First-principles data

monoclinic ZrO2, N-Cl pair (N(O)–Cl(O)), charge -1, spin 1/2, on the O site with 4 Zr at a mean 2.21 Å and the O site with 3 Zr at a mean 2.09 Å, about C1 symmetry, nucleus: Zr with 7 O at 2.04 to 2.31 Å, 3.27 Å from the atom with the most spin by r2SCAN on HSE06 geometries (remark: hardly checked against measurements for such a metal; much of the isotropic part may be the PAW potential's error; the isotropic part is numerically unsure by about 3 MHz; the orbital term is left out, and may be large; the isotropic part lacks core polarization; in a test radical the isotropic part was over 25% off the all-electron value) => ⁹¹Zr Fermi contact term A_iso 4.99 MHz